DFT results

1. rock-salt germanium monosulfide (Fm-3m, cubic): DFT (PBEsol) vL (polycrystal) 5.630 km/s, polycrystalline shear wave velocity 3.439 km/s, ΘD (elastic) 424.1 K
2. cubic tantalum mononitride (TaN) (Fm-3m, cubic), fixed ZrN cell: PET-OMat-S (machine-learned potential) isotropic shear modulus μ (Hill approximation) 54.19 GPa, modulus of elasticity (Hill average) 149.9 GPa, second-order elastic constant C11 353.2 GPa, second-order elastic constant C12 143.9 GPa, second-order elastic constant C44 33.73 GPa, polycrystalline Poisson's ratio ν (Hill average) 0.383 [experiment: unstrained TaN (hcp): Young's modulus = 575.6 GPa]
3. hexagonal HgPbSSe (P6_3mc, hexagonal): DFT (PBEsol) (remark: doubtful) electron effective mass 0.09 m0
4. tetragonal TiHfPb2O6 (P4mm, tetragonal), biaxially strained by -2% in the (001) plane: DFT (PBEsol) (remark: doubtful) electron effective mass 0.94 m0
5. rhombohedral cesium monoxide (Cs2O) (R-3m, rhombohedral), under +1.5% shear between [0001] and [1-100]: DFT (PBE) energy difference ΔE with respect to the unstrained lattice 0.006 meV/atom, τ_shear 0.003 GPa
6. rhombohedral Ti2NiMgO6 (R3, rhombohedral): hybrid DFT (HSE06) computed band gap Eg 4.39 eV
7. ordered Cd0.5Hg0.5Br2, sheet, in-plane uniaxial ε = +0.8%, ⊥ shortest lattice translation: DFT (r2SCAN) CBM depth below vacuum 4.80 eV
8. TaVN2 (Pmm2): revPBE average volume per atom 10.0 A^3/atom
9. iron triantimonide skutterudite: DFT (r2SCAN) DOS within ~0.4 eV of EF 0.481 states/eV per atom, spin polarization near EF -83.65 %, largest single-site spin moment (m_max) 1.207 μB
10. Ga3Sb3N4As2 (Cm): PET-OMat-S (machine-learned potential) wavenumber of the lowest-lying optical phonon at the Brillouin zone centre (negative if imaginary) 19.72 cm-1
11. Cs3Rb3O2Br2 (Fmmm), -1.5% biaxial strain in the (001) plane: DFT (PBE) average volume per atom 36.9 A^3/atom
12. rhombohedral ScSbSe2Te (R3m, rhombohedral): PET-OMAD-S+D3(BJ) (machine-learned potential) wavenumber of the lowest-lying optical phonon at the Brillouin zone centre (negative if imaginary) 55.68 cm-1